Simulation summary

Formula, Method, Al-N separation at the saddle point for the dissociating bond [Å], "Imaginary frequency of the transition state (magnitude, rigid slab) [cm-1]", net Bader charge on the adsorbate in the activated complex [e], Zero-point energy correction to the forward activation energy [eV]
Al–N(CH₃)₂ bond scission in adsorbed Al(N(CH₃)₂)2(EtCp) giving Al(N(CH₃)₂)(EtCp)* + N(CH₃)₂* on NiAl(100) with Al termination, rev-vdW-DF2, 2.99, 173, -3.04, -0.06